DFT results

According to r2SCAN, the (110) surface of Fe4Ga (I4/m) (ending in half a plane of Ga over Fe) has a magnetic moment within the atomic spheres of the uppermost Fe atoms of 3.03 μ_B.

According to HSE06, Fe on the Ga site complexed with F at an interstitial site in wurtzite gallium(III) nitride (remark: Fe_Ga–F_i(+1) can rearrange into a lower defect; Fe_Ga–F_i can rearrange into a lower defect) has an ε(0/1+) − E_v of 0.17 eV and an E_c − ε(0/1+) of 3.02 eV.

According to r2SCAN, the (100) face of rutile vanadium dioxide (No. 136) (outermost layer O, subsurface V) has a mean of the two principal surface stresses (tension positive) of -0.6 N/m.

At the r2SCAN+rVV10 with HSE06 band edges level, Ga on Ge's site in Ge8Se7S (P-1) (site 2i at 0.35 0.46 0.12) shows an unpaired-spin count for q = +1 of 0.00, an unpaired-spin count for q = 0 of 1 and an unpaired-spin count for q = -1 of 0.00.